Calculated properties

Ir2AcP2 (P4/nmm, tetragonal) by DFT-r2SCAN => density 12.54 g/cm³, cohesive energy 5.93 eV/atom, states at Fermi level 0.40 per eV per atom
Au2NaP3 (C2/c, monoclinic) by r²SCAN+rVV10 => formation energy -0.3 eV per atom
S4O7F8 (P1, triclinic) by r²SCAN+D4 => density 2.38 g/cm³
CoCrO(AsO4) (C2/c) by DFT-r2SCAN => density 4.82 g/cm³, energy above competing phases 34 meV/atom, cohesive energy 4.80 eV/atom
Pt3CaB (P4mm, tetragonal) by DFT-PBE => formation energy -0.7 eV per atom
Ni19O20 (P-3m1, trigonal) by r²SCAN+U (remark: the magnetic order is undecided) => largest atomic moment 1.87 μB, magnetisation 0.13 T, size of the spin polarisation at Fermi level 6 %
Tl2CoPtF6 (P4/mmm) by r²SCAN+U => largest atomic moment 2.59 μB, magnetisation 0.00 T, lead of parallel spins over the best other order -111 meV per magnetic atom
InBaGeH (P3m1, trigonal) by DFT-HSE06 => formation energy -0.5 eV per atom